## orthorhombic Pt$_{3}$Si, Cu incorporated on the Pt sublattice (site 2 of 2), substituted fraction x = 1/24
r2SCAN results
density of states within about 0.4 eV of the Fermi level: 0.300 states/eV per atom

## MgAgSe$_{2}$O$_{6}$ (C2/m), neutral O self-interstitial, 30-atom simulation cell
mBEEF results
density of states within about 0.4 eV of the Fermi level: 0.199 states/eV per atom

## strontium copper silicide SrCuSi$_{3}$ (I4mm), neutral Sr vacancy defect, 25-atom simulation cell
r2SCAN+D3(BJ)-ATM results
density of states within about 0.4 eV of the Fermi level: 0.268 states/eV per atom

## intermetallic Mg$_{12}$AuIn$_{3}$ (P4/mmm), neutral Mg vacancy defect (site 2 of 5), 32-atom simulation cell
OFR2 results
remark: doubtful
density of states within about 0.4 eV of the Fermi level: 0.434 states/eV per atom

## intermetallic Rh$_{3}$Ga$_{5}$ (P$\bar{1}$), Al incorporated on the Ga sublattice (site 2 of 5), substituted fraction x = 1/20
r2SCAN+rVV10 results
density of states within about 0.4 eV of the Fermi level: 0.262 states/eV per atom

## MgLaNi2Si2 (C2/m), Fe substituting for Ni, 1 in 8
PBEsol results
density of states within about 0.4 eV of the Fermi level: 0.607 states/eV per atom
spin polarisation near the Fermi level: 0.97 %
net spin moment of the cell: 0.662 μB
largest spin moment on one atom: 0.618 μB

## A15 Ta3Au (Pm-3n), Ge substituting for Au, 1 in 8
r2SCAN results
density of states within about 0.4 eV of the Fermi level: 0.967 states/eV per atom

## magnesium gold indium germanide Mg$_{3}$Au$_{2}$In$_{2}$Ge$_{2}$ (Cm)
r2SCAN results
density of states within about 0.4 eV of the Fermi level: 0.283 states/eV per atom

## NbW$_{2}$S$_{5}$Te, atomically thin sheet
TASK results
density of states within about 0.4 eV of the Fermi level: 0.328 states/eV per atom

## RuCo2NiAl4 (C2), Mn substituting for Ru, 1 in 4
HSE06 results
density of states within about 0.4 eV of the Fermi level: 0.251 states/eV per atom
spin polarisation near the Fermi level: 0.40 %
net spin moment of the cell: 11.5 μB
largest spin moment on one atom: 3.724 μB

## Y$_{2}$C$_{2}$Se (P$\bar{1}$), Ta incorporated on the Y sublattice, substituted fraction x = 1/12
r2SCAN-L results
density of states within about 0.4 eV of the Fermi level: 0.312 states/eV per atom

## calcium rhodium gallium germanide CaRh$_{2}$GaGe (I4mm)
r2SCAN+rVV10 results
density of states within about 0.4 eV of the Fermi level: 0.385 states/eV per atom

## NbMo3S3Se5 (Cm), Cl substituting for S (next to 2 Mo and 1 Nb), 1 in 6
r2SCAN+D3(BJ) results
density of states within about 0.4 eV of the Fermi level: 0.201 states/eV per atom

## intermetallic Sc$_{2}$Pd$_{2}$Ag (P4/mbm), Fe incorporated on the Pd sublattice, substituted fraction x = 1/12
HSE06 results
density of states within about 0.4 eV of the Fermi level: 0.519 states/eV per atom

## La4RhGa3 (Pmm2), Zr substituting for La (next to 7 Ga), 1 in 16
r2SCAN+SOC results
density of states within about 0.4 eV of the Fermi level: 0.853 states/eV per atom

## A15 W, substitutional Li (12-fold site), substituted fraction x = 1/32
PBEsol results
density of states within about 0.4 eV of the Fermi level: 0.472 states/eV per atom

## Au$_{4}$GeSb$_{3}$ (Pm$\bar{3}$m)
PBEsol results
density of states within about 0.4 eV of the Fermi level: 0.433 states/eV per atom

## ZnIr5Mg2B2 (P4/mbm, no. 127)
BEEF-vdW results
remark: doubtful
density of states within about 0.4 eV of the Fermi level: 0.367 states/eV per atom

## Sr2PdCu4Sb3 (P-4m2)
HSE12 results
density of states within about 0.4 eV of the Fermi level: 0.212 states/eV per atom

## intermetallic MgScZnIn (F$\bar{4}$3m), Li incorporated on the Mg sublattice, substituted fraction x = 1/8
r2SCAN results
density of states within about 0.4 eV of the Fermi level: 0.337 states/eV per atom

## intermetallic Ca$_{4}$Ir (I4$_{1}$/amd), Ni incorporated on the Ir sublattice, substituted fraction x = 1/6
PBEsol results
density of states within about 0.4 eV of the Fermi level: 0.624 states/eV per atom

## Y2Rh3Cu (R-3m), Au substituting for Cu, 25% Au
r2SCAN+SOC results
density of states within about 0.4 eV of the Fermi level: 0.704 states/eV per atom

## intermetallic Zr$_{4}$NiSn (P4/mcc), Cd incorporated on the Sn sublattice, substituted fraction x = 1/4
HSE06 results
density of states within about 0.4 eV of the Fermi level: 0.852 states/eV per atom

## intermetallic CaIn$_{6}$Sn (P4/mmm), neutral In vacancy defect (site 1 of 2), 32-atom simulation cell
LDA results
density of states within about 0.4 eV of the Fermi level: 0.455 states/eV per atom